DFT (PBEsol) run on Cs₃BO₃ in P6₃/m, hexagonal (remark: doubtful) finished: static εr = 6
rev-vdW-DF2 run on Zr4FePd in P4/mmm finished: magnetic moment per atom = 0.1 μ_B/atom
hybrid DFT (HSE06) run on MoAg3 in Pmmm (remark: doubtful) finished: mean carrier speed at the Fermi energy = 5.417 10⁵ m/s
DFT (PBEsol) run on TiVSn2O8 in Immm finished: frequency of the lowest Γ-point optical mode (negative values denote imaginary frequencies) = -88.65 1/cm
DFT (r2SCAN) run on CuSbTe in Pmn21, on the lattice of NiSbTe finished: ⟨dNN⟩ = 2.574 Å, average distance from the Cu site to its 6 nearest neighbors = 2.611 Å
r2SCAN+D3(BJ) run on CeOHI in R3̄m, rhombohedral (remark: without LO-TO splitting) finished: maximum zone-center phonon frequency (no LO-TO splitting) = 1103 1/cm
PET-OMAD-S (machine-learned potential) run on ordered CsBa₀.₂₅Sr₀.₇₅Bi in I4̄2m, tetragonal finished: volume = 50 Å3/atom
DFT (PBEsol) run on SrTeF₆ in C2/m, monoclinic finished: a-axis lattice constant = 10.96 Å, lattice constant b = 6.339 Å, unit-cell parameter c = 6.325 Å, density = 3.048 g/cc, ⟨dNN⟩ = 2.120 Å, β (conventional cell) = 125.3 degrees
DFT (r2SCAN) run on ordered BeCdS₁.₅Se₀.₅ in P3m1, trigonal finished: CBM effective mass = 0.22 m_0
DFT (PBEsol) run on GaCaSi in Imma, orthorhombic finished: density of states within about 0.2 eV of the Fermi energy = 0.355 states/eV per atom, orientationally averaged unscreened plasma frequency = 5.624 eV, ρ0λ averaged over transport directions = 13.55 10⁻¹⁶ Ω m²
r2SCAN+SOC run on Ga₂ZnLa in R3̄m, rhombohedral (remark: doubtful: it includes the strain energy of another functional's geometry) finished: ΔHf = -0.6 eV atom⁻¹
DFT (PBEsol) run on Ti₂C in P3̄1m, trigonal, on the lattice of W2C (remark: doubtful) finished: resistivity ρ at 300 K = 257 μΩ cm